DFT results

zinc-blende gallium arsenide, (110) face, 18.3 Å thick film | r2SCAN | valence band maximum below the vacuum level 5.18 eV [measured: ionisation energy = 5.4 eV (single crystal, (110) face, cleaved surface, photoelectric yield spectra)]
Hf$_3$ZrSSe$_7$ (No. 8), 2D sheet, 2 ML | PBE+D3(BJ) | mean NN distance 2.639 Å | thickness between the outermost atoms 9.278 Å | avg. interlayer spacing 6.067 Å
Cr$_2$AlAs (No. 4) | PBEsol | lattice constant a 4.657 Å | unit-cell parameter b 4.715 Å | lattice parameter c 4.751 Å | density 6.559 g/cc | mean NN distance 2.374 Å | lattice angle β of the conventional cell 92.06 °
orthorhombic tungsten phosphide, (001) face, 9.3 Å thick film | PBE | electronic density of states near the Fermi level (within about 0.2 eV) 0.530 states/eV per atom
L21 Ni$_2$MnSn | PBEsol | electronic density of states near the Fermi level (within about 0.4 eV) 0.650 states/eV per atom | DOS spin polarization near E$_F$ -26.25 % | maximum local spin moment 3.464 μB
Hf2ZrSi3N8 (P1), neutral N vacancy (site 8 of 8), 28-atom cell | r2SCAN | net spin magnetisation per cell 1 μB | maximum local spin moment 0.099 μB
TaFe2 (Fd-3m), V substituting for Ta, 1 in 8 | PBEsol (remark: doubtful) | substitutional energy 0.48 eV
lead(II) oxide, 2D sheet | PBE | E$_{vac}$ − E$_{CBM}$ 1.95 eV